Simulation summary

| Compound | Symmetry | Case | Functional | Remark | Result |
|---|---|---|---|---|---|
| gas-phase reaction V(NtBu)(OiPr)3 → V(NtBu)(OH)(OiPr)2 + propene | - | - | ωB97M-V//PBE0-D3(BJ) | not checked against measurements | reaction enthalpy at 298 K 74.0 kJ/mol; Gibbs energy of reaction at 298 K and 1 bar 15 kJ/mol; Gibbs energy of reaction at 500 K and 1 bar -27 kJ/mol; Gibbs energy of reaction at 700 K and 1 bar -70 kJ/mol |
| amorphous InGaZnO4 of low density (5.53 g/cm³) | - | O atom (bonded to 2 In and 2 Zn; 2.71 Å from the defect) at interstitial H (charge -1; as H on metal; nearest metals Ga at 1.6 Å, In at 2.5 Å, In at 2.5 Å, Zn at 2.6 Å and Ga at 2.6 Å) | HSE06 on r2SCAN geometries | such values missed their lab check; a learned potential made the glass; usually not the lowest form at this charge | quadrupole coupling C_Q of ¹⁷O -1.75 MHz |
| 180° domain wall on the (21$\bar{3}$0) plane in wurtzite LiI | - | IDB* with kinks 2.5 u.c. apart, migration step = shift of the existing kinks, -3% biaxial strain ⊥ c | r2SCAN+rVV10 | not checked against measurements; small changes of the gap are unreliable | calculated band gap (of a single domain, on the supercell's k-mesh) 5.00 eV; calculated band gap (with the walls, on the supercell's k-mesh) 5.00 eV; valence band edge relative to a single domain's 0.01 eV; conduction band edge relative to a single domain's 0.01 eV |
| zinc-blende GaP | F-43m | vacancy of Ga next to a vacancy of P, charge -1, spin 1/2, about Cs symmetry, nucleus: Ga with 4 P at 2.36 to 2.38 Å, 3.75 Å from the atom with the most spin, mean of 2 alike | HSE06 | this charge is never the stable one; the isotropic part lacks core polarization | principal ⁶⁹Ga hyperfine value (smallest in size) 41.3 MHz; principal ⁶⁹Ga hyperfine value (middle in size) 42.3 MHz; principal ⁶⁹Ga hyperfine value (largest in size) 50.1 MHz |
| zincblende aluminum phosphide | - | magnesium-on-aluminum substitution, 1×10²⁰ cm⁻³ of defects in the -1 charge state, neglecting phonon-carrier scattering | HSE06 (partly with r2SCAN force constants) + T-matrix and Boltzmann transport | the same calculation in r2SCAN missed its lab check on dopants that give free carriers | lattice thermal conductivity at 300 K (with only the defect's mass change) 105 W/(m K) |
| tungsten | Im$\bar{3}$m | bound vacancy–nitrogen pair, vacancies in thermal equilibrium, NH$_{3}$ and H$_{2}$ partial pressures of 1 bar each, neglecting compound formation | PBEsol on rescaled r2SCAN geometries | not checked against measurements | log10 of the solubility in N atoms per host atom (100 °C) -37.3; log10 of the solubility in N atoms per host atom (400 °C) -19.8; log10 of the solubility in N atoms per host atom (800 °C) -11.5 |
| bare anatase TiO$_{2}$(101) slab | - | ordered monolayer of the phosphonic acid C2H7O3P (R-PO(OH)2 → RPO3H* + H*, R = ethyl, H* on a surface anion) | rev-vdW-DF2 | not checked against measurements; a small difference, which magnifies errors | reaction energy per added molecule (on going from 2.58 to 3.45 per nm², negative if favourable) -2.2 eV |
| reaction TiCl4* + Si* → TiCl3* + SiCl* on Si/Ti-terminated C54-TiSi2(131) (axes a < b < c) | - | - | RPBE//rev-vdW-DF2 | this method puts whole depositions too far uphill | reaction energy (each species adsorbed separately) -0.54 eV |
| the reaction RhCp(CO)2* → Rh(CO)2* + (Cp)* on Si-terminated MnP-type RhSi(011) (axes b < a < c) | - | - | rev-vdW-DF2 | this method puts whole depositions too far uphill | reaction energy (each species adsorbed separately) -0.95 eV |
| product complex of the gas-phase reaction WF6 + Si(OOH)(OSiH3)3 → W(OOSi(OSiH3)3)F5 + HF | - | singlet; second reactant: a molecular model of a hydroperoxide; surface modeled: silica | ωB97X-D3(BJ) | - | H-F distance (bond that the reaction forms) 0.94 Å; H-F Mayer bond order (bond that the reaction forms) 0.94 |
| amorphous In-Ga-O with In:Ga = 2:1 | - | Ga atom (bonded to 4 O; 2.44 Å from the defect) at interstitial H (charge -1; as a hydroxyl; nearest metals Ga at 2.4 Å, In at 2.4 Å, Ga at 2.4 Å, In at 2.7 Å and Ga at 2.7 Å) | r2SCAN | not checked against measurements; a learned potential made the glass; the structure isn't a minimum in HSE06; metals trap two of the electrons, and in HSE06 such forms are almost never as stable as charge +1; without the cell's charged background, about 0.2 eV higher per unit of positive charge; with the core hole its sign may differ | initial-state Ga 1s binding-energy shift (relative to its element's mean in the defect-free film) -0.01 eV; initial-state Ga 1s binding-energy shift (relative to the same atom without the defect) -0.09 eV |
| nitrogen-on-oxygen substitutional defect in amorphous indium-gallium-zinc oxide (In:Ga:Zn molar ratio of 4:2:3) | - | n-type limit (E$_{F}$ at the CBM), chemical potentials set by ½N$_{2}$ and ½O$_{2}$, original first shell of the O site: Zn at 1.90 Å, In at 2.05 and 2.19 Å | HSE06 (relaxed in HSE06) | a learned potential made the glass; not checked against measurements, and a related check on crystals missed; one site in one model; may include the glass's own relaxation | formation energy (charge +1) 5.01 eV; formation energy (charge 0) 4.56 eV; formation energy (charge -1) 3.88 eV |